Simulation summary

Pbcn Hf0.5Zr0.5O2 (110) slab in vacuum (2 cation layers), Miller indices referred to a 5.0 × 5.7 × 5.2 Å cell, alternating Hf and Zr planes, clean surface by LDA on r2SCAN+rVV10 geometries (remark: not checked against measurements; the film left that phase as it relaxed, and what it became depends on the search) → surface excess energy per unit area relative to the parent crystal, averaged over both sides 1.412 J m-2, excess energy over the monoclinic bulk crystal (space group P21/c) 1059.9 meV per cation, magnitude of the vacuum-level step across the film 0.00 eV
a free-standing (-101) film of 4 cation layers cut from monoclinic (P21/c) HfO2, bare by r2SCAN on r2SCAN+rVV10 geometries (remark: not checked against measurements; the film left that phase as it relaxed, and what it became depends on the search) → surface excess energy per unit area relative to the parent crystal, averaged over both sides 1.542 J m-2, excess energy over the monoclinic bulk crystal (space group P21/c) 834.7 meV per cation, magnitude of the vacuum-level step across the film 0.00 eV
a free-standing (001) film of 6 cation layers cut from tetragonal (P42/nmc) ZrO2, indexed on a 3.6 × 3.6 × 5.2 Å cell, in-plane lattice relaxed, with areas as cut, bare by r2SCAN+rVV10 (remark: not checked against measurements; the film left that phase as it relaxed, and what it became depends on the search) → surface excess energy per unit area relative to the parent crystal, averaged over both sides 1.262 J m-2, excess energy over the monoclinic bulk crystal (space group P21/c) 400.2 meV per cation, magnitude of the vacuum-level step across the film 0.00 eV